compound	space group	system	functional	remark	result	lab value
B₁₂PbSi	P4/mmm, no. 123	-	PET-MAD-S 1.6 (machine-learned potential)	-	min. optical phonon freq. at Γ (imag. as negative) -228.0 cm⁻¹	-
FeCoPd2B4	Pm	-	LDA	-	density of states within about 0.2 eV of the Fermi energy 0.300 states/eV per atom	-
ZnCdTe₂	P3m1, no. 156	-	PBE	-	min. optical phonon freq. at Γ (imag. as negative) 31.34 cm⁻¹	-
scandium aluminate	R3c, no. 161	uniaxial [112̄0] strain of +3.6%	PBE	-	lattice parameter along the a axis 5.108 Å; c 13.23 Å; density ρ 3.905 g/cm³; average nearest-neighbor distance ⟨dNN⟩ 1.934 Å; shortest Al nearest-neighbour distance 1.884 Å; distance from aluminum to the furthest atom in its first coordination sphere 2.036 Å	unstrained ScAlO3 (perovskite, Pnma): density 4.28 g/cm³
TiZr₆HfN₈	P2/m, no. 10	+3% axial strain along [010] at fixed cross-section	PBEsol	-	density of states within about 0.4 eV of the Fermi energy 0.347 states/eV per atom; strain-induced change in total energy 14.19 meV/atom; uniaxial normal stress (compression negative) 12.95 GPa	-
BiSbTe₃	-	free-standing 2D crystal	rSCAN	-	electron affinity (EA) 4.28 eV	-
AlGa	R3̄m, no. 166	biaxially strained by +1.5% in the (101̄0) plane	MACE-MPA-0 (machine-learned potential)	-	volume 17.5 Å³/atom	-
Ti₃HfSi₄	Pmn2₁, no. 31	Pmn21-ordered, unlike-pair fraction 20%	r²SCAN	-	formation energy from the elements -0.81 eV atom⁻¹	-
SiSn	Pm3̄m, no. 221	under an applied pressure of 2 GPa	AM05	doubtful: it includes the strain energy of another functional's geometry	H − H(I4̄m2) 75.64 meV/atom	-
RuSrS₃	Imma, no. 74	-	PBE+rVV10L	-	density of states within about 0.2 eV of the Fermi energy 0.770 states/eV per atom; spin polarization near the Fermi level -33.31 %; largest atomic spin magnetic moment 1.027 μ_B	-
ReWS₃Se	P3m1, no. 156	-	PBE	-	net magnetization 0.00 μB/atom	-
Al₅In₂	C2/m, no. 12	biaxially strained by -0.5% in the (100) plane	PET-OMAD-S (machine-learned potential)	-	volume 19.2 Å³/atom	-
Fe₃Pd₃CoMn	P4̄m2, no. 115	-	LDA	-	net magnetization 1.78 μB/atom	-
Sb2S3	R-3m	-1.5% biaxial strain in the (0001) plane, other dimensions held	LDA (VWN)	doubtful: it includes the strain energy of another functional's geometry	strain-induced change in total energy -2.746 meV/atom	-
PbSn₃S₂Se₂	-	free-standing 2D crystal, under an in-plane biaxial strain of +4.5%	PBEsol	doubtful	electron affinity (EA) 3.39 eV	-
MoLaP₃	Ama2, no. 40	under an applied pressure of 4 GPa	PBE	-	volume 19.1 Å³/atom	-